{"formula": "Ge1 I4 Rb1 Tl1", "sg": "#107", "xc": "r2SCAN+rVV10", "me* [m₀]": 0.18}
{"formula": "C8H14O10", "sg": "#14", "xc": "r2SCAN+rVV10", "me* [m₀]": 10.00}
{"formula": "I4 O20 Tl2 U3", "sg": "#2", "xc": "DFT-r2SCAN", "me* [m₀]": 35.00}
{"formula": "I2 In1", "sg": "#52", "xc": "r2SCAN+rVV10", "me* [m₀]": 0.45}
{"formula": "BaBi2US6", "sg": "R-3", "xc": "r2SCAN+rVV10", "me* [m₀]": 14.00}
{"formula": "O6 Sr2 W1 Zr1", "sg": "#2", "xc": "r2SCAN+U", "me* [m₀]": 0.69}
{"formula": "Ag6 Cs4 S5", "sg": "#157", "xc": "r2SCAN+rVV10", "me* [m₀]": 0.95}
{"formula": "Ba2FeTaO6", "sg": "Fm-3m", "xc": "r2SCAN+U", "me* [m₀]": 3.10}
{"formula": "B2 Cs2 Li1 Nd1 O6", "sg": "#57", "xc": "DFT-r2SCAN", "me* [m₀]": 1.50}
{"formula": "F6 Fr2 Li1 Tl1", "sg": "#225", "xc": "DFT-r2SCAN", "me* [m₀]": 0.81}
{"formula": "Br6 Cs1 Mn1 Tm1", "sg": "#149", "xc": "r2SCAN+U+rVV10", "me* [m₀]": 4.00}
{"formula": "Rb2KLuBr6", "sg": "Fm-3m", "xc": "r2SCAN+rVV10", "me* [m₀]": 0.40}
{"formula": "Sc2 Te3", "sg": "#15", "xc": "r2SCAN+rVV10", "me* [m₀]": 0.36}
{"formula": "O3 Sc1 Y1", "sg": "#148", "xc": "DFT-r2SCAN", "me* [m₀]": 1.70}
{"formula": "C6H7BrN2O2", "sg": "#43", "xc": "r2SCAN+rVV10", "me* [m₀]": 7.60}
{"formula": "C8H6BrIN2O3", "sg": "P-1", "xc": "r2SCAN+rVV10", "me* [m₀]": 3.60}
{"formula": "C14H8Se2", "sg": "P21/c", "xc": "r2SCAN+rVV10", "me* [m₀]": 2.80}
{"formula": "O6 P2 Pb1", "sg": "#14", "xc": "DFT-r2SCAN", "me* [m₀]": 1.00}
{"formula": "CsKIn2Cl4", "sg": "P2/m", "xc": "r2SCAN+rVV10", "me* [m₀]": 0.54}
{"formula": "Au1 Br1 Cl2 Rb4", "sg": "#139", "xc": "r2SCAN+rVV10", "me* [m₀]": 0.89}
{"formula": "NaZn(OH)3", "sg": "P42bc", "xc": "DFT-r2SCAN", "me* [m₀]": 0.45}
{"formula": "Ag2 Ge1 Hg1 Se2 Te2", "sg": "#5", "xc": "r2SCAN+rVV10", "me* [m₀]": 0.11}
{"formula": "YMn3(BO3)4", "sg": "R3", "xc": "r2SCAN+U", "me* [m₀]": 2.00}
{"formula": "Eu1 Na3 Nb2 O12 Ti2", "sg": "#1", "xc": "DFT-r2SCAN", "me* [m₀]": 14.00}
{"formula": "C16H12F3NO3", "sg": "#2", "xc": "r2SCAN+rVV10", "me* [m₀]": 19.00}
{"formula": "W2Te3Se", "sg": "P-6m2", "xc": "r2SCAN+rVV10", "me* [m₀]": 0.46}
{"formula": "C13H12ClN3O3", "sg": "Cc", "xc": "r2SCAN+rVV10", "me* [m₀]": 12.00}
{"formula": "Br3 Ga1 Mg1", "sg": "#62", "xc": "r2SCAN+rVV10", "me* [m₀]": 0.85}
{"formula": "Br7 Cs2 Mg2 Tl1", "sg": "#139", "xc": "r2SCAN+rVV10", "me* [m₀]": 0.47}
{"formula": "Al2 F2 O8 P2 Sr1", "sg": "#19", "xc": "DFT-r2SCAN", "me* [m₀]": 0.64}
{"formula": "Hf1 Se8 Zr3", "sg": "#166", "xc": "r2SCAN+rVV10", "me* [m₀]": 0.51}
{"formula": "Hf1 Na2 Te3", "sg": "#12", "xc": "r2SCAN+rVV10", "me* [m₀]": 0.85}